- 4H-carborundum, Mg–As defect pair (Mg_Si–As_Si), 4H polytype, charge 0, spin 1/2, on the quasi-cubic site of Si and the quasi-cubic site of Si, about C1 symmetry, nucleus: Si with 4 C at 1.87 to 1.89 Å, 1.87 Å from the atom with the most spin: r2SCAN on HSE06 geometries (remark: the isotropic part lacks core polarization) A_iso(²⁹Si) 25.9 MHz, ²⁹Si anisotropic HFCC A_aniso (A∥ = A_iso + 2A_aniso) 0.40 MHz